Computed values

When V substituting for Zr in AuBe5-type ZrNi5 [F-43m] (1 in 4) is calculated with PET-OMat-S (machine-learned potential), the substitution energy E_sub is 1.88 eV.
We ran LDA (VWN) on the TiTaRu₂(1 1 0) surface [Fm3̄m, No. 225] (thickness t = 6.6 Å) (remark: doubtful: it includes the strain energy of another functional's geometry) and found that its E_surf is 2.69 J/m^2.